DFT results

Compound; Symmetry; Theory; Permittivity at 633 nm (ε1); Permittivity at 633 nm (ε2)
tetragonal tin bismuth antimonide (Sn4BiSb5); I4/mmm; r²SCAN+rVV10; -38; 21
cubic Au2AgSn intermetallic; Fm-3m; r²SCAN; -14; 38
monoclinic BaRhAl11 intermetallic; C2/m; r²SCAN; -19; 30
orthorhombic strontium silver germanide (SrAg4Ge2); Cmmm; r²SCAN; -5.7; 10
monoclinic Sr2MgAu2 intermetallic; C2/m; r²SCAN; -11; 10
monoclinic BaPtSn intermetallic; C2/m; r²SCAN; 0.29; 11
cubic YScRhPd intermetallic; F-43m; r²SCAN; -5.0; 10
cubic ZrPdPtZn intermetallic; F-43m; r²SCAN; -2.2; 8.7